| compound | symmetry | case | functional | remark | result |
|---|---|---|---|---|---|
| Al3 Ni2 | P-3m1 | point defect Cu_Ni | RPBE on r2SCAN geometries | not checked against measurements | solution energy of Cu relative to bulk Cu and bulk Ni 0.81 eV |
| α-cristobalite SiO2(101) surface with 4.9 single silanol groups per nm² | - | O atom (in C3H9O4Si; bonded to O and C) of the adsorbed product of the step O-SiHMe(OEt)* + O3 → O-SiH(OEt)(OOOMe)* (earlier: SiHMe(OEt)2 binds at O-H and loses OEt as EtOH), surface concentration Γ = 0.61 nm⁻² | PBEsol ΔSCF on r2SCAN+rVV10 geometries | its lab check passed, but had no case like this; the product may have lower forms; less sure, as electrons probably drifted into a level that the hole pulls down | O 1s binding energy (referenced to the vacuum level of the adsorbate-free surface, calibrated to one measured line) 539.67 eV; ΔE_B(O 1s) relative to the substrate line 1.72 eV |
| Rh1 Si1 | Pnma | bound Cl–vacancy pair, with the vacancy on the Si site,, Cl coordinated by 6 Rh and 2 Si, vacancy formation energy included, Cl referenced to Cl2 gas and removed Si to elemental Si | r2SCAN+rVV10 on rescaled r2SCAN geometries | not checked against measurements | dissolution energy neglecting zero-point vibrations 2.83 eV; dissolution energy with r2SCAN zero-point correction 2.86 eV |
| rocksalt MgO with 1 Mg replaced by Zn in a supercell of 16 formula units | - | stress-free, space group Im-3m, pseudocubic axes a ≤ b ≤ c, single domain at 0 K and fixed strain | LDA | not checked against measurements; r2SCAN+rVV10 misses the rise in permittivity seen in real (Be,Mg)O films | differential permittivity along c averaged over fields from −1 to +1 MV/cm 9.96; field-induced polarization at 1 MV/cm along the c axis 0.79 μC/cm2; c-axis energy storage density (ESD) at 1 MV/cm 0.40 J/cm³ |
| oxidation of the Si–Ge bond in Si(GeH3)2(OH)-GeH3 (a cluster model of SiGe) by aqueous H2O2 in the presence of F⁻ | - | 3 extra explicit H2O, preassociated etchant at 1 mol/L, multistep oxidation | r2SCAN-D4/SMD//B3LYP-D4 | this method missed its lab check; ωB97M-V's barriers for Ge and SiGe are far above those from measured etch rates | Gibbs energy of activation at 25 °C taken as the largest increase from the reactants or any preceding minimum 53.4 kJ/mol; log10 of the Eyring rate constant per bond (s⁻¹) at 25 °C and 1 M preassociated etchant 3.4 |
| transition state of the gas-phase ligand metathesis of SiH2I2 with SnCl4 yielding SiHClI2 and SnHCl3 | - | on the S = 0 spin surface | ωB97X-D3(BJ) | - | d(Si–H) of the breaking bond 1.63 Å; Mayer bond order of the breaking Si–H bond 0.49; d(Sn–Cl) of the breaking bond 2.47 Å; Mayer bond order of the breaking Sn–Cl bond 0.59; interatomic distance R(Si-Cl) of the incipient bond 2.33 Å; MBO(Si···Cl) for the bond being formed 0.66 |
| layered hexagonal (held flat) AlN with Mg on 16.7% of the cation sites and Hf on 16.7% of the cation sites | - | clamped to the wurtzite phase's (0001) plane at +3% biaxial strain, one quasi-random Al32Mg8Hf8N48 cell | PBEsol | not checked against measurements | cell length a 3.341 Å; c 4.367 Å |
| am-Ga2O3 | - | O atom (bonded to 3 Ga; 2.93 Å from the defect) at an O vacancy with one H 3.0 Å away (charge -1; as H on metal; the missing O was bonded to 3 Ga; the metals nearest to the vacant site are Ga at 1.0 Å, Ga at 1.8 Å, Ga at 2.5 Å, Ga at 3.0 Å and Ga at 3.2 Å) | LAK on r2SCAN geometries | such values missed their lab check; a learned potential made the glass; metals trap two of the electrons; includes a lasting rearrangement of the glass | ¹⁷O quadrupolar coupling constant C_Q 3.91 MHz |
| homogeneous gas reaction SiCl(CH3)3 + Cl → SiCl(CH2)(CH3)2 + HCl (abstraction by Cl) | - | - | PW6B95-D3(BJ)//ωB97X-D3(BJ) | - | H(products) − H(reactants) at 298 K -5.2 kJ/mol |
| reaction Ni(iPr-amd)2* + H* → Ni(iPr-amd)* + HiPr-amd* on Ni/Si-terminated NiSi(010) (axes b < a < c) | - | HiPr-amd: N,N'-diisopropylacetamidine, iPr-amd: N,N'-diisopropylacetamidinate | optB88-vdW//rev-vdW-DF2 | the same calculation in rev-vdW-DF2 missed its lab check; the surface itself rearranges; the barrier may be far too high, as the path may not begin at the reactant's lowest pose; only an estimate, as no saddle converged | E_a relative to separately adsorbed reactants 1.30 eV |
| bond-breaking step RhCl(PF3)2* → Rh(PF3)2* + Cl* on aluminum-precovered rhodium (211), 5.6 Al nm⁻² | - | simulation cell of 1.78 nm² in the surface plane | rev-vdW-DF2 | this method missed its lab check on clean surfaces' barriers; the clean surface's value is doubtful | transition-state energy relative to that on the clean surface, both referenced to the gas phase 0.29 eV |
| perovskite SrZrO3 with 1 Mg for Zr and 1 W for Zr in 8 formula units | - | lowest arrangement found, stress-free, space group P-1, pseudocubic axes a ≤ b ≤ c | PBEsol on r2SCAN+rVV10 geometries | this method missed its lab check | ε_∞,aa 4.68; ion-clamped dielectric constant along b 4.70; cc component of the high-frequency dielectric tensor ε_∞ 4.67 |
| reaction of H3O⁺(aq) with the SiO2 model cluster Si(OH)F2-OSiH3 that hydrolyzes the Si–O bond | - | 1 M etchant, 6 more waters treated explicitly, associative channel | ωB97M-V/SMD//B3LYP-D4 | this method missed its lab check; probably too high, as the hydronium must stay beside the bond | ΔE‡_elec(gas) contribution to ΔG‡ (25 °C) 81.5 kJ/mol; implicit solvation contribution to the free energy barrier at 25 °C -94.7 kJ/mol; ZPE correction to the activation free energy at 25 °C 9.5 kJ/mol; thermal enthalpy component of the free energy barrier at 25 °C -7.6 kJ/mol; −TΔS‡ at 25 °C 71.2 kJ/mol |
| ordered Hf0.5Zr0.5O2 | Pc | Al_Hf-Al_Hf pair, polar orthorhombic phase, Hf and Zr in alternate (001) planes, charge -1, spin 1/2, about C1 symmetry, nucleus: Zr with 7 O at 2.03 to 2.33 Å, 2.22 Å from the atom with the most spin | HSE06 | this charge is never the stable one; the isotropic part is numerically unsure by about 3 MHz; the isotropic part lacks core polarization | A(⁹¹Zr) principal value (smallest in magnitude) 4.74 MHz; intermediate-magnitude principal value of the ⁹¹Zr hyperfine tensor 6.15 MHz; largest-magnitude principal value of the ⁹¹Zr hyperfine tensor 6.65 MHz |
| alpha-Al2O3 | R-3c | Ge_Al-Hf_Al pair, charge +1, spin 1/2, about C3 symmetry, nucleus: Al with 6 O at 1.81 to 2.03 Å, 3.77 Å from the atom with the most spin, mean of 3 alike | HSE06 | this charge is never the stable one; the isotropic part lacks core polarization | aluminum-27 A-tensor principal value closest to zero 6.50 MHz; intermediate-magnitude principal value of the ²⁷Al hyperfine tensor 6.92 MHz; largest-magnitude principal value of the ²⁷Al hyperfine tensor 9.42 MHz |
| the reaction SiH2Cl2* → SiHCl2* + H* on Si-terminated CoSi2(111) precovered with 5.4 Co per nm² | - | 1.12 nm² cell | RPBE//rev-vdW-DF2 | not checked against measurements; an adsorbed state may be short-lived; it may split as it lands | ΔE_rxn (species adsorbed separately) -0.05 eV |
| Ta at the Σ7 twist grain boundary on the (111) plane of fcc Cu | - | solute concentration at the boundary of 1 atom/1.16 nm² | r2SCAN | only its sign was checked against measurements | solute-induced change in the work of separation per solute atom in the Rice-Wang model, solute staying where cleavage leaves it (negative = embrittling) 0.72 eV; change in ideal work of separation per area, solute remaining where cleavage leaves it 0.10 J/m^2 |
| Ga1 P1 | - | point defect Sb_Ga, charge +2, atom: P with 3 Ga at 2.41 Å and 1 Sb at 2.49 Å, 2.5 Å from the defect | HSE06 ΔSCF on r2SCAN geometries | such values missed their lab check, which had only other elements; one k-point can split like atoms by about 0.3 eV | P 2p binding energy shift with respect to the pristine bulk 1.28 eV |
| O vacancy in the interfacial region of orthorhombic HfO2(100) on amorphous SiO2 | - | 1.9 Å into the amorphous SiO2 from interface 1, total charge 0, reaction: Si-Si + H2O → Si-OH + H-Si | RPBE | one path at one site in one model; the bonds that change differ from those named; not checked against measurements | energy barrier from the initial state to the transition state 2.28 eV; E_a,rev 1.36 eV; ΔE_rxn 0.92 eV |
| initially bare tetragonal SrTiO3(001), SrO-ended, after replacing 7.4 O per nm² by 2 Cl each | - | reaction O(surface) + Cl2(g) → 2 Cl(surface) + 1/2 O2(g), 1.21 nm² cell | HSE06//r2SCAN+rVV10 | not checked against measurements; a rebuilt layer, which a real surface needn't reach | average reaction energy from zero to this coverage -1.33 eV |
| gas-phase ion-pair formation e⁻ + SbCl3(OMe2) → SbCl2(OMe2)⁺ + Cl⁻ + e⁻ | - | - | CCSD(T)//ωB97X-D3(BJ) | not checked against measurements | 0 K thermochemical limit for the reaction 6.52 eV |
| anatase TiO2 | - | point defect Co_Ti, charge +2, spin 3/2, about C1 symmetry, nucleus: O with 3 Ti at 1.91 to 2.00 Å, 4.19 Å from the atom with the most spin | r2SCAN on HSE06 geometries | a lower, rearranged state exists | nuclear quadrupole coupling constant of ¹⁷O -0.96 MHz; atomic spin population (Voronoi partitioning) 0.033 electrons |
| Si(100)-(2×1), with one H on each dimer atom | - | band of the O-C stretch of CH3 bonded to O (mixed with the Si-O stretch of O bonded to C and Si; 2 modes per cell) at the reacting site after the step Si-H* + SiPh(OMe)3 → Si-SiPh(OMe)2* + MeOH, 1.2 nm² cell | r2SCAN+rVV10 | the product may have lower forms | intensity-weighted harmonic frequency ΣI_iω_i/ΣI_i 1092 cm^-1 |
| a 3-atom Pt cluster on TiN(111), with a full layer of F in the places of the next N | - | lowest form found, including any reaction with the surface | PBEsol | the same calculation in r2SCAN+rVV10 missed its lab check; it reacts with the surface, and a lower structure may well be missing; the program warned about an electronic state; an idealized termination | average binding energy per atom of the supported cluster, free-atom reference (positive = bound) 5.02 eV |